formula & symmetry & system & functional & remark & result \\
\hline
methylated a-SiO2 (SiOCH model, 2.8 Si-CH3/nm², 1.4 OH/nm²) after the reaction O-H* + MoF6 → O-MoF5* + HF & - & reaction MoF5* + H2 → MoHF4* + HF, slab cell with a surface area of 1.45 nm² & r2SCAN+rVV10 & one patch of a glass that a learned potential made; the slab may have a lower form & interatomic distance across the newly formed Mo–H bond in the relaxed product 1.67 Å \\
NH2/NH-terminated β-Si3N4(0001) (6.0 NH2 nm⁻², 6.0 NH nm⁻²) & - & band of the antisymmetric N-H stretch of NH2 bonded to Hf and Si (mixed with the N-H stretch of weakly hydrogen-bonded NH bonded to two Si; one mode per cell) at the reacting site after the step N-H* + Hf(NMe2)4 → N-Hf(NMe2)3* + HNMe2, A_cell = 1.5 nm² & rev-vdW-DF2 & not checked against measurements; the product may have lower forms & I_IR per cell (E ⊥ surface) 3.9 km/mol \\
amorphous InGaZnO4 of low density (5.24 g/cm³) & - & Ga atom (bonded to 4 O; 3.24 Å from the defect) at an O vacancy holding two H (charge +2; as one H on metal and a hydroxyl; the missing O was bonded to 2 In and 1 Ga; nearest metals Ga at 1.8 Å, In at 2.3 Å, In at 2.4 Å, Ga at 3.2 Å and In at 3.4 Å) & LAK on r2SCAN geometries & such values missed their lab check; a learned potential made the glass & ⁷¹Ga quadrupolar coupling constant C_Q -22.7 MHz \\
e + W(CO)4(PF3) → CO + W(CO)3(PF3)+ + 2e (dissociative ionization, gas phase) & - & - & r2SCAN-D4//ωB97X-D3(BJ) & not checked against measurements & thermodynamic threshold (T = 0 K) 10.44 eV \\
β-Ga2O3 (010) surface without adsorbates & - & surface Ga atom (bonded to 3 O, and to O of the adsorbate; 0.1 Å above the adsorbate-free surface's top heavy atom) beside reacted acetylacetone (enol) (split into C5H7O2 (on Ga) and H (on O)), adsorption density 0.73 nm⁻² & r2SCAN ΔSCF on r2SCAN+rVV10 geometries & its lab check passed, but had no case like this; the surface is metastable, as it has a lower form; other products may be lower & Ga 2p3/2 BE shift from the substrate signal 0.71 eV; Ga 2p3/2 initial-state shift vs. the substrate line 0.57 eV; ΔBE_final(Ga 2p3/2) vs. substrate peak 0.14 eV \\
diamond-cubic Ge & Fd-3m & N on Ge's site, in its lowest form at each charge & DD-r2SCAN & - & relaxation volume for q = +1, E_F at the VBM -23.8 Å3; relaxation volume in charge state +1 with the Fermi level at the conduction band minimum -16.0 Å3; strain derivative of the defect formation energy, dE_f/dε, for biaxial tension in the (001) plane, q = +1, E_F at the VBM 143 meV/%; dE_f/dε (uniaxial stress ∥ [110], tensile ε > 0, q = +1, E_F = E_VBM) 70 meV/% \\
Si(100)-p(2×2) (clean, buckled dimers) & - & C atom (bonded to N and 2 C; one of 2 alike) of intact adsorbed benzotriazole, adsorption density 0.85 nm⁻² & r2SCAN on r2SCAN+rVV10 geometries & - & C Bader charge (ground state) 0.46 e; range of initial-state C 1s core-level shifts among like atoms (max − min) 0.28 eV \\
aluminum antimonide & - & interstitial Mg (Mg_i), each chemical potential set to the energy per atom of the pure element & r2SCAN+rVV10 with HSE06 band edges & a lower state may be missing; not checked against measurements & formation energy for E_F in the middle of the band gap 1.35 eV; most stable charge state with the Fermi level at midgap 2 e \\
bare (110) face of molybdenum & - & Mo(CO)6 adsorbed on a full inhibitor layer of methanesulfonic acid (bound by MeSO3H → CH3SO3* + ½ H2; 5.9 per nm²), less one molecule per cell,, slab cell with a surface area of 1.54 nm² & transition-state theory on r2SCAN+rVV10 & not checked against measurements; the reference layer relaxed to a lower form; with estimated vibrations & Arrhenius activation energy for molecular desorption (250 °C) 0.35 eV; log10 of the pre-exponential for desorption of the adsorbed molecule without reaction, in s⁻¹, at 250 °C 16.4; log10 of the rate constant for non-dissociative desorption in s⁻¹ at 150 °C 12.2; log10 of the rate constant for non-dissociative desorption in s⁻¹ at 250 °C 13.0 \\
amorphous organosilicate dielectric (SiCOH) averaging 0.67 methyl groups per silicon atom (simulated as Si27C18O45H54) & - & reaction Si-O + NH3 → Si-NH2 + H-O of one molecule with one Si-O bond, single typical site: bond length 1.61 Å, Si under attack with 4 O neighbors, departing O with 2 Si neighbors and a bond angle of 139° & PBE0-D3(BJ) on r2SCAN+rVV10 geometries & not checked against measurements; the glass is a bond-switching model & E(pre-reaction complex) − E(empty glass) − E(free molecule) -0.17 eV \\
an antiparallel bilayer of PtSe2 sliding from AbC AcB to AbC BaC stacking & - & at -4% biaxial strain, sites lettered from the bottom, anions in capitals & LDA & not checked against measurements & a (fixed at the monolayer value for the given strain) 3.531 Å; change in the electrostatic potential discontinuity, top-side minus bottom-side vacuum -203.2 mV; 2D ferroelectric polarization (half the magnitude of the out-of-plane dipole change per area on switching) 0.900 pC/m; interlayer slip barrier 28.35 meV per unit cell; barrier height per unit area along the sliding path 2.625 meV/Å^2; peak interlayer shear stress τ_max 667 MPa \\
an extra Cd atom in organosilicate glass (SiCOH) with two methyl groups to three Si & - & mean over cells' lowest sites & PBEsol on r2SCAN geometries & not checked against measurements; the glass is a bond-switching model & trap level E_t − E_v (+/2+) 1.52 eV; trap level E_t − E_v (0/+) 1.69 eV \\
TiN(100) (clean surface) & - & reaction Mo(PhEt)2 → C16H19Mo* + H* (by C-H scission, on the surface's metal atoms; Mo(PhEt)2 = bis(ethylbenzene)molybdenum) at a full inhibitor layer of bis(dimethylamino)dimethylsilane (bound by SiMe2(NMe2)2 → SiC4H12N* + C2H6N*; 1.1 per nm²), less one molecule per cell,, 1.78 nm² slab cell, gas phase at 10 Pa & transition-state theory on optB88-vdW//r2SCAN+rVV10 & not checked against measurements; a structure isn't fully relaxed; from a constrained structure, not a true saddle; with estimated vibrations & log10 of net reaction events per site per second at 150 °C, disregarding competing reactions -1.0; log10 of net reaction events per site per second at 250 °C, disregarding competing reactions -1.2; log10 of net reaction events per site per second at 350 °C, disregarding competing reactions -1.2 \\
the reaction Mo(NH)Br* + H* → Mo(NH)* + HBr* on Mo/N-terminated β-Mo2N(001) & - & - & optB88-vdW//rev-vdW-DF2 & the same calculation in rev-vdW-DF2 missed its lab check; probably too high; only an estimate, as no saddle converged; the top lies below the separated reactants or products & activation energy relative to the separately adsorbed reactants 2.78 eV \\
neutral He atom interacting with a second neutral He atom in vacuum & - & lowest-energy state found, with respect to the isolated atoms & scalar-relativistic CCSD(T) & the same calculation in r2SCAN missed its lab check on noble gases' repulsion below 80 eV & two-body interaction energy at 0.7 Å separation 12.98 eV; two-body interaction energy at 0.8 Å separation 8.821 eV; two-body interaction energy at 0.9 Å separation 5.950 eV; two-body interaction energy at 1 Å separation 3.986 eV; two-body interaction energy at 1.1 Å separation 2.654 eV; two-body interaction energy at 1.2 Å separation 1.756 eV \\
adsorbed CH3CH2CH3 on Al/Co-terminated CoAl(110) & - & - & rev-vdW-DF2 & this method missed its lab check on binding energies & free energy of adsorption with harmonic vibrational contributions at 200 °C and 10 Pa 0.72 eV; free energy of adsorption with harmonic vibrational contributions at 300 °C and 10 Pa 0.94 eV; free energy of adsorption with harmonic vibrational contributions at 400 °C and 10 Pa 1.16 eV \\